DFT results

1. CaAg2In5 in Immm: r²SCAN mean Ca Bader volume 17.2 Å3, mean Ag Bader volume 25.2 Å3, mean In Bader volume 25.6 Å3
2. Na8AmSi6O18 in R-3m: r²SCAN mean Na Bader volume 8.5 Å3, mean Am Bader volume 15.8 Å3, mean Si Bader volume 2.8 Å3, mean O Bader volume 17.4 Å3
3. Zn6InGa2 in P4/mmm: r²SCAN mean Zn Bader volume 15.1 Å3, mean In Bader volume 23.0 Å3, mean Ga Bader volume 18.8 Å3
4. thallic iodate in R-3: r2SCAN+rVV10 mean Tl Bader volume 15.3 Å3, mean I Bader volume 16.4 Å3, mean O Bader volume 14.5 Å3
5. Nb2NiTe2Se4 in C2/m: r2SCAN+rVV10 mean Ni Bader volume 14.2 Å3, mean Nb Bader volume 13.7 Å3, mean Te Bader volume 32.5 Å3, mean Se Bader volume 27.5 Å3
6. FeTiIrO6 in P-31c: r2SCAN+U mean Fe Bader volume 7.7 Å3, mean Ti Bader volume 6.7 Å3, mean Ir Bader volume 11.2 Å3, mean O Bader volume 11.4 Å3
7. Y8CoZn2 in C2/m: r²SCAN mean Y Bader volume 22.2 Å3, mean Co Bader volume 40.1 Å3, mean Zn Bader volume 37.7 Å3
8. Pd3Ga2Al8 in Cmmm: r²SCAN mean Pd Bader volume 27.7 Å3, mean Ga Bader volume 28.9 Å3, mean Al Bader volume 9.6 Å3
9. K3Se2S in P-62m: r2SCAN+rVV10 mean K Bader volume 22.8 Å3, mean Se Bader volume 42.2 Å3, mean S Bader volume 36.7 Å3
10. MnNi14Sb in P4/mmm: r²SCAN mean Mn Bader volume 10.3 Å3, mean Ni Bader volume 11.0 Å3, mean Sb Bader volume 15.5 Å3
11. C24H30N2O6 in P1: r2SCAN+rVV10 mean C Bader volume 9.2 Å3, mean H Bader volume 6.4 Å3, mean O Bader volume 16.1 Å3, mean N Bader volume 14.5 Å3
12. KNa2AsS4 in I-42m: r2SCAN+rVV10 mean K Bader volume 21.8 Å3, mean Na Bader volume 10.4 Å3, mean As Bader volume 14.1 Å3, mean S Bader volume 36.5 Å3
13. C8H9ClO2 in Pnma: r2SCAN+rVV10 mean C Bader volume 9.4 Å3, mean H Bader volume 6.1 Å3, mean O Bader volume 14.1 Å3, mean Cl Bader volume 28.9 Å3
14. Pr2Co15Ga2 in R-3m: r²SCAN mean Pr Bader volume 18.1 Å3, mean Co Bader volume 12.7 Å3, mean Ga Bader volume 12.9 Å3
15. K2BaPbBi2 in Pmc21: r2SCAN+rVV10 mean K Bader volume 25.4 Å3, mean Ba Bader volume 32.1 Å3, mean Pb Bader volume 39.5 Å3, mean Bi Bader volume 58.5 Å3
16. Ti3C2 MXene in P63/mmc: r²SCAN mean Ti Bader volume 11.7 Å3, mean C Bader volume 13.3 Å3
17. PtCu4 in I4/m: r²SCAN mean Pt Bader volume 17.8 Å3, mean Cu Bader volume 11.0 Å3
18. PdPtCuGa in F-43m: r²SCAN mean Pd Bader volume 15.4 Å3, mean Pt Bader volume 18.5 Å3, mean Cu Bader volume 10.4 Å3, mean Ga Bader volume 10.8 Å3
19. La2AgInS5 in Cmc21: r²SCAN mean Ag Bader volume 18.8 Å3, mean La Bader volume 20.9 Å3, mean In Bader volume 15.7 Å3, mean S Bader volume 25.6 Å3
20. ZrPd12Sn3 in P4/mmm: r²SCAN mean Zr Bader volume 12.4 Å3, mean Pd Bader volume 16.4 Å3, mean Sn Bader volume 15.6 Å3
21. LaNiPdAl in P63mc: r²SCAN mean La Bader volume 22.8 Å3, mean Ni Bader volume 19.9 Å3, mean Pd Bader volume 25.0 Å3, mean Al Bader volume 11.3 Å3
22. In2GaAlTe4 in C2: r2SCAN+rVV10 mean In Bader volume 29.7 Å3, mean Ga Bader volume 18.4 Å3, mean Al Bader volume 9.1 Å3, mean Te Bader volume 43.2 Å3
23. Ag3ZnAl4 in Immm: r²SCAN mean Ag Bader volume 23.3 Å3, mean Zn Bader volume 15.8 Å3, mean Al Bader volume 12.9 Å3
24. Ag3Ga in Imm2: r²SCAN mean Ag Bader volume 17.4 Å3, mean Ga Bader volume 15.5 Å3
25. K2PtF8 in C2/m: r²SCAN mean K Bader volume 19.3 Å3, mean Pt Bader volume 11.2 Å3, mean F Bader volume 16.5 Å3
26. PdInIrO6 in P-31c: r²SCAN mean Pd Bader volume 10.8 Å3, mean In Bader volume 12.1 Å3, mean Ir Bader volume 11.2 Å3, mean O Bader volume 11.7 Å3
27. NdPdSn in Pnma: r²SCAN mean Nd Bader volume 20.9 Å3, mean Pd Bader volume 24.1 Å3, mean Sn Bader volume 25.6 Å3
28. C6H4Cu2N2S2 in Ama2: r2SCAN+rVV10 mean Cu Bader volume 15.8 Å3, mean C Bader volume 10.3 Å3, mean N Bader volume 15.6 Å3, mean H Bader volume 5.9 Å3, mean S Bader volume 22.7 Å3
29. LaMnSe3 in Pnma: r²SCAN mean La Bader volume 21.1 Å3, mean Mn Bader volume 11.5 Å3, mean Se Bader volume 27.8 Å3
30. KNa2Np3Se6 in C2/m: r2SCAN+rVV10 mean K Bader volume 19.5 Å3, mean Na Bader volume 10.3 Å3, mean Np Bader volume 22.2 Å3, mean Se Bader volume 38.4 Å3
31. SrPdIrO6 in P-31c: r²SCAN mean Sr Bader volume 17.7 Å3, mean Pd Bader volume 11.1 Å3, mean Ir Bader volume 10.8 Å3, mean O Bader volume 14.3 Å3
32. NH4C2HO4 in P21/c: r2SCAN+rVV10 mean C Bader volume 5.1 Å3, mean H Bader volume 2.3 Å3, mean O Bader volume 16.5 Å3, mean N Bader volume 15.5 Å3